When Ba$_4$Cu$_2$Si$_{21}$ (barium copper silicide) (Ama2) is calculated with DFT (r2SCAN), the incompressibility is 82 GPa.